DFT results

At the ωB97M-V//r2SCAN+rVV10 level, CHF3 on fully dehydroxylated α-quartz SiO2(0001), closed by siloxane bridges (non-dissociative adsorption, θ = 0.70 nm⁻²) (remark: not checked against measurements) shows an adsorption energy (negative if bound) of -0.26 eV.

At the r2SCAN meta-GGA level, an ordered alloy with Ga on 1 of 4 Al sites in AlN (aluminum nitride) [P63mc] (B4 parent lattice, cell formula Al3GaN4, cell symmetry P3m1, total charge 0, complete (0001) planes of Ga, [0001] tensile test under uniaxial stress conditions) shows a strain perpendicular to both the pulling direction and [2-1-10] at 15% axial extension of -1.2 %, a strain perpendicular to both the pulling direction and [2-1-10] at 16.2% axial extension of -1.2 % and a strain perpendicular to both the pulling direction and [2-1-10] at 17.5% axial extension of -1.1 %.